First-principles data

Calculations on the AuNb2 (1 0 0) surface (P4/nmm) (8.4 Å thick film) with r2SCAN+rVV10 yield an E_surf of 2.51 J m-2. With Stillinger-Weber (force field), we obtain for the HgCdS2 (0 1 0) surface (Pmc21) (14.3 Å thick film) an E_surf of 0.58 J m-2.